{"formula": "tetragonal V₄W", "sg": "I4/m, No. 87", "xc": "GAM", "DOS near EF (about ±0.2 eV) [states/eV per atom]": 1.446}
{"formula": "tetragonal K₃SeO₄F", "sg": "I4/mcm, No. 140", "case": "shear strain of +0.75% between the [100] and [001] directions", "xc": "PBEsol", "strain energy Es [meV/atom]": 0.083, "shear component of the stress tensor [GPa]": 0.172}